When a surface Ta atom (bonded to H and 3 N, and to 2 C and S of the adsorbate; 0.1 Å above the adsorbate-free surface's top heavy atom) beside reacted EtSH (split into C2H5 (on Ta), S (on Ta) and H (on Ta)) on bare θ-TaN(0001), ending in Ta (coverage 1.12 per nm²) is calculated with r²SCAN+rVV10 (remark: the surface is metastable, as it has a lower form; other products may be lower), the bonded Ta–H distance is 2.17 angstrom, the shortest Ta-N bond distance is 2.27 angstrom, the longest Ta-N bond distance is 2.30 angstrom, the shortest Ta–C_ads bond distance is 2.39 angstrom, the longest surface–adsorbate Ta–C bond is 2.67 angstrom and the Ta(surface)-S(adsorbate) bond distance is 2.61 angstrom.